First-principles data

Calculations on Ru(acac)3 adsorbed on the Ru(101̄5) surface (acac: acetylacetonate) with rev-vdW-DF2 (remark: this method missed its lab check on binding energies) yield a free energy of adsorption with harmonic vibrational contributions at 200 °C and 10 Pa of -3.86 eV, a free energy of adsorption with harmonic vibrational contributions at 300 °C and 10 Pa of -3.48 eV and a free energy of adsorption with harmonic vibrational contributions at 400 °C and 10 Pa of -3.10 eV.

Calculations on Mo(321) with adsorbed MoOF₄ with rev-vdW-DF2 (remark: this method missed its lab check on binding energies; some starts fell apart, so it may be short-lived) yield a free energy of adsorption with harmonic vibrational contributions at 200 °C and 10 Pa of -3.06 eV, a free energy of adsorption with harmonic vibrational contributions at 300 °C and 10 Pa of -2.79 eV and a free energy of adsorption with harmonic vibrational contributions at 400 °C and 10 Pa of -2.52 eV.